rutile SnO2 [P42/mnm, #136], Se substitutional on O (Se_{O}), uncharged defect, selenium relaxed away from the ideal site by r2SCAN → on-site force constant of Se (softest direction) 7.0 eV/Å², on-site force constant of Se (intermediate direction) 17.3 eV/Å², on-site force constant of Se (stiffest direction) 32.7 eV/Å²